Computed values

wurtzite AlN (space group P63mc), N on Al's site, charge +1, Cs symmetry, atom: the defect's N, with 3 N as neighbours by r2SCAN => on-site IFC along the stiffest principal axis (rest of the lattice fixed) 22.7 eV/Å², on-site force constant along the intermediate principal axis (all other atoms fixed) 21.8 eV/Å², smallest eigenvalue of the on-site force-constant matrix with all other atoms held fixed 11.1 eV/Å²
gaseous Zn(OiPr)2, name: diisopropoxozinc by G0W0@ωB97X-D3(BJ)//ωB97X-D3(BJ) => binding energy of occupied level 1, counted from the highest, with levels of like energy grouped 9.8 eV
reaction Ru(cyclo[C(CHCH3)CHCHCHCH])* → Ru* + cyclo[C(CHCH3)CHCHCHCH]* on Ru/Si-terminated CsCl-type RuSi(110) precovered with 12.3 Si per nm², surface cell area 0.97 nm² by harmonic transition-state theory on RPBE//rev-vdW-DF2 (remark: the surface itself rearranges) => log₁₀ of the forward rate constant k_f (s⁻¹) at 200 °C 3.4, log₁₀ of the forward rate constant k_f (s⁻¹) at 300 °C 5.3, log₁₀ of the forward rate constant k_f (s⁻¹) at 400 °C 6.6, log10 of the backward rate constant in site⁻¹ s⁻¹ at 300 °C and unit coverages 4.8
SiH2I2* → SiHI2* + H* on CoSi(100) (Co/Si-terminated) with 0.6 nm⁻² of preadsorbed 1,4-diisopropyl-1,4-diazabutadiene, 1.56 nm² cell, iPr-dad: 1,4-diisopropyl-1,4-diazabutadiene by harmonic transition-state theory on r2SCAN+rVV10//rev-vdW-DF2 (remark: the same calculation in rev-vdW-DF2 missed its lab check on clean surfaces' barriers; an adsorbed state may be short-lived; it may split as it lands; the slab's lower magnetic state isn't used) => log₁₀ of the forward rate constant k_f (s⁻¹) at 200 °C 11.0, log₁₀ of the forward rate constant k_f (s⁻¹) at 300 °C 11.4, log₁₀ of the forward rate constant k_f (s⁻¹) at 400 °C 11.7
dimerized Si(100) slab (2×1 reconstruction, one terminal H per dimer atom), band of the rock of CH3 bonded to Si (the 3rd highest in wavenumber of 3 such; one mode per cell) at the reacting site after the step Si-H* + SiMe3(NMe2) → Si-SiMe3* + HNMe2, cell area 1.2 nm² by rev-vdW-DF2 (remark: not checked against measurements; the product may have lower forms) => IR intensity per cell from the dynamic dipole normal to the surface 0.0 km/mol
originally bare β-Si3N4(10-10) where 2 N were replaced by 3 O at 6.0 per nm², recoil ejection of SiO3 from the surface, whole SiO3 group kicked away from the surface along its normal, ligands shared with neighbours included, 1 Si-O and 3 O-Si surface bonds, Si 2.42 Å below the topmost atom, 1.32 nm² slab cell at 0 K, single trajectory, 29.67 eV recoil by r2SCAN molecular dynamics => rise in potential energy 78.81 fs into the simulation 22.41 eV, rise in potential energy 117.92 fs into the simulation 21.76 eV, rise in potential energy 119.51 fs into the simulation 21.76 eV, rise in potential energy 127.41 fs into the simulation 21.64 eV, rise in potential energy 164.07 fs into the simulation 21.73 eV
CH3CH(CH3)OH* → CH3C(CH3)OH* + H* on Rh(111) precovered with 6.0 Cl/nm², surface cell area 1.01 nm² by harmonic transition-state theory on RPBE//rev-vdW-DF2 (remark: the barrier may be too high, as the path starts above the reactants' lowest state; the barrier may be too low, as DFT didn't follow the whole path; any barrier to entering the layer is left out; may be too fast, as any rise to the separated fragments isn't counted) => log₁₀ of the reaction probability per gas-surface collision at 300 °C, without blocking by the layer -15.0
amorphous 3:1:1 indium-gallium-zinc oxide, O atom (bonded to 1 In and 2 Ga; 2.30 Å from the defect) at interstitial H (charge -1; as a hydroxyl; nearest metals Ga at 2.4 Å, In at 2.5 Å, In at 2.6 Å, Ga at 2.9 Å and In at 3.1 Å) by LAK on r2SCAN geometries (remark: such values missed their lab check; a learned potential made the glass; it may ionize in a larger cell; metals trap two of the electrons, and in HSE06 such forms are almost never as stable as charge +1; includes a lasting rearrangement of the glass) => ¹⁷O NMR quadrupolar coupling parameter C_Q 5.84 MHz
H loss from adsorbed (CH3)3CNH2 to give CH3C(CH2)(CH3)NH2* and H* on Ru(0001) after preadsorption of 1.9 C5H5 per nm², surface cell area 1.59 nm² by r2SCAN+rVV10//rev-vdW-DF2 (remark: the same calculation in rev-vdW-DF2 missed its lab check on clean surfaces' barriers) => energy barrier for the surface reaction from the adsorbed initial state 0.62 eV
Ir (space group Fm-3m, #225), randomly placed Re atoms on Ir sites, 12.0 defects per 100 lattice sites by PBEsol => closest Re···Re contact 2.66 angstrom, smallest separation between any rhenium atom and its nearest iridium neighbour 2.65 angstrom, closest Ir···Ir contact 2.66 angstrom
amorphous 1:4:1 indium-gallium-zinc oxide, Ga atom (bonded to 5 O at 1.87 to 1.98 Å), defect-free, melt-quenched sample 4 by LAK on r2SCAN geometries (remark: such values missed their lab check; a learned potential made the glass) => ⁷¹Ga NMR quadrupolar coupling parameter C_Q 9.4 MHz
Ir dissolved interstitially in a-Si:H with 10% H, ensemble mean over amorphous models, lowest-energy site in each by r2SCAN (remark: not checked against measurements; a learned potential made the glass; an electronic state is unsure) => ε(+1/0) − E_v 0.33 eV, ε(0/-1) − E_v 0.68 eV
non-polar orthorhombic (Pbcn) HfO2 with La on 12.5% of the cation sites and compensating vacancies on 3.12% of the O sites, with the dopants filling adjacent cation planes in turn, normal to the polar phase's b axis, fully relaxed Hf28La4O62 supercell by HSE06 on r2SCAN+rVV10 geometries (remark: not checked against measurements) => energy of the highest filled state with respect to the polar Pca2_1 phase's, with the anions as the alignment reference -0.37 eV, conduction-band offset relative to the polar Pca21 phase (anion-aligned) 0.02 eV
monoclinic ZrO2, hydrogen interstitial defect adjacent to a lanthanum atom occupying a zirconium lattice site, charge +1, spin 1/2, about C1 symmetry, nucleus: Zr with 7 O at 2.03 to 2.45 Å, 2.06 Å from the atom with the most spin by r2SCAN on HSE06 geometries (remark: a lower, rearranged state exists; the isotropic part lacks core polarization; in a test radical the isotropic part was over 25% off the all-electron value) => ⁹¹Zr anisotropic hyperfine coupling constant b (A∥ = a + 2b) 0.74 MHz
rutile (TiO2), nickel atom occupying a titanium lattice site, charge -1, spin 1/2, about C2h symmetry, nucleus: Ni with 6 O at 1.91 to 2.05 Å, part of the defect and with the most spin by r2SCAN on HSE06 geometries (remark: transition-metal guests' couplings missed their lab check; the orbital term is left out, and may be large) => ⁶¹Ni anisotropic hyperfine interaction constant b (A_∥ = a + 2b) -65.0 MHz
Al3Cu2 (space group P-3m1, #164), randomly placed Al vacancies, 6.0 defects per 100 lattice sites, i.e. 10% of the Al sublattice by r2SCAN on PBEsol geometries => approx. Al share of PDOS(E_F) 32 %, approx. Cu share of PDOS(E_F) 68 %
zinc-blende ZnS(110) surface with one H2S for every top-layer Zn, a third of them dissociated into SH and H, O atom (bonded to Mo; accepting an H bond from S; one of 2 alike) of intact adsorbed MoO2Cl2, at a coverage of 0.82/nm² by r2SCAN+rVV10 (remark: the surface is metastable, as it has a lower form) => O–Mo bond length 1.71 angstrom, H···A hydrogen-bond length (accepted from S) 1.87 angstrom, height along the surface normal, measured from the adsorbate-free slab's topmost heavy atom 1.0 angstrom
V_O + 2H defect close to the β-Ga2O3(-201)/amorphous SiO2 interface, distance into β-Ga2O3 from interface 1: 1.0 Å by r2SCAN (remark: one site in one model; not checked against measurements) => −ΔE for the capture of 2 free H atoms, with q = +1 before and after capture 5.91 eV, −ΔE for the capture of 2 free H atoms, with q = 0 before and after capture 4.80 eV, binding energy (positive if bound) relative to 2 free H atoms (Fermi level at the CBM of β-Ga2O3) 4.80 eV
reaction Ni(acac)2* → Ni(CH3C(O)CHC(CH2)O)(acac)* + H* on Ni/Si-terminated NiSi(111) precovered with 7.8 Ni per nm², 1.54 nm² cell, acac: acetylacetonate by harmonic transition-state theory on r2SCAN+rVV10//rev-vdW-DF2 (remark: the same calculation in rev-vdW-DF2 missed its lab check on clean surfaces' barriers; may be too fast, as any rise to the separated fragments isn't counted) => log₁₀ of the forward rate constant k_f (s⁻¹) at 200 °C 3.0, log₁₀ of the forward rate constant k_f (s⁻¹) at 300 °C 4.6, log₁₀ of the forward rate constant k_f (s⁻¹) at 400 °C 5.8, base-10 logarithm of the reactive sticking coefficient at 300 °C 0.0
monoclinic HfO2, lanthanum atom occupying a hafnium lattice site adjacent to a carbon atom occupying an oxygen lattice site, O site, CN = 3 (Hf), d_avg = 2.08 Å, M = 0 μB (q = +3), 1 μB (q = +2) by HISS + one-dimensional multiphonon theory with HSE06 coupling (remark: it has rearranged away from the named sites; from an extrapolated curve; other routes probably dominate; depends on where the coupling is taken; such values missed their lab check badly, and real capture can be far faster) => σ_n (direct multiphonon, 300 K, q = +3) 2e-22 cm²
a-ZrO2 on a-Al2O3, O atom (bonded to 4 Zr at 2.15 to 2.68 Å; 5.1 Å from the defect's centre; 5.1 Å into the amorphous ZrO2 from the other interface) at an O vacancy (charge 0; 5.6 Å into the amorphous ZrO2 from the interface) in a stack by PBEsol ΔSCF on HSE06 geometries (remark: atoms' shifts narrowly missed their lab check; one small model of the interface) => ΔBE (O 1s, same atom, with defect minus without) -0.08 eV, initial-state component of the O 1s CLS vs. the same atom in the defect-free cell -0.05 eV, screening part of the defect-induced O 1s core-level shift (same atom, with vs. without the defect) -0.03 eV
gaseous Cr(C12H15N)(CO)3 (C12H15N has SMILES C=CCN1CC(C)c2ccccc21), from the crystal with space group P21/c, 4 formula units per primitive cell by rev-vdW-DF2 (remark: a free molecule wasn't fully relaxed) => electric dipole moment 6.86 D, mean distance between bonded chromium and carbon atoms 2.099 angstrom
amorphous ternary oxide containing indium and zinc in a mole ratio of 1 to 3, O atom (bonded to 3 In; 2.65 Å from the defect) at an O vacancy holding two H (charge 0; as two H on metals; the missing O was bonded to 1 In and 3 Zn; nearest metals In at 2.0 Å, Zn at 2.1 Å, Zn at 2.1 Å, Zn at 2.3 Å and In at 3.3 Å) by r2SCAN (remark: such values missed their lab check; a learned potential made the glass) => ¹⁷O NMR quadrupolar coupling parameter C_Q 4.88 MHz, electric-field-gradient (EFG) asymmetry η 0.37
Zr (space group P6_3/mmc, #194), vacancy-mediated migration of potassium, substitutional on the Zr site, paired with V_Zr by r2SCAN => local magnetic moment on K in the transition state 0 μB, defect relaxation volume in the saddle-point configuration -0.7 Å^3, shortest K-Zr interatomic distance at the saddle point 3.19 angstrom